Computed values

compound; space group; system; functional; remark; result; experiment
Cs2C2O4 (cesium oxalate); Pbam; -; r²SCAN+rVV10; -; net moment 0.0 μB/atom; -
Zr5AsP3; Cm; -; DFT-r2SCAN; -; energy of formation -1.3 eV/atom; -
KCr15S24; P2; -; DFT-r2SCAN; -; energy of formation -1.0 eV/atom; -
FeHf2N4; Cmcm; -; DFT-r2SCAN; -; "largest atomic moment 2.73 μB; magnetisation 0.00 T; lead of parallel spins over the best other order -161 meV per magnetic atom"; -
Co16Si15As; R3; -; DFT-r2SCAN; -; energy of formation -0.3 eV/atom; -
Fe2RhAl2; I4/mmm; (103) surface; DFT-r2SCAN; -; surface energy 2.1 J/m2; -
cubic CsSrBr3; Pm-3m; -; r²SCAN+rVV10; -; "density 3.70 g/cm³; energy above competing phases 43 meV/atom; cohesive energy 3.68 eV/atom"; -
NbIO6; R-3; ion: H, by: interstitial, directions: 3; HSE06 (on a learned potential's structures, which DFT didn't relax again where its forces were small, with any size correction from that potential's own relaxations, and in HSE06's lattice); here with no correction for the supercell's size; migration barrier for interstitial H in all three directions, by HSE06 1.61 eV; -
RuSi2; Cmce; -; DFT-r2SCAN; -; energy of formation -0.6 eV/atom; RuSi2 (phase not stated): formation enthalpy -16 kcal/mol (298 K)
Na2PtCuAl4Ge2; P4mm; -; DFT-r2SCAN; -; calculated band gap 0.0 eV; -
MgAs2; I4122; -; DFT-r2SCAN; -; bulk modulus 43 GPa; -
Cs3RbRa4Bi4Te4O24; P-42m; -; DFT-r2SCAN; -; energy of formation -1.7 eV/atom; -
wurtzite-stannite Cu2ZnGeS4; Pmn21; interstitial H; the study of a defect (r²SCAN, against HSE06's band edges); -; defect's formation energy in mid-gap, under the growth that favours it 1.93 eV; -
Cu2O; Pn-3m; -; r²SCAN+U+rVV10; -; energy of formation -0.6 eV/atom; formation enthalpy -168.6 kJ/mol (cuprite, 298 K)
ScNi3Al2; P-3m1; -; DFT-r2SCAN; -; energy of formation -0.6 eV/atom; -
Cr3Nb9S16; P21; (012) surface; DFT-r2SCAN; -; surface energy 1.3 J/m2; -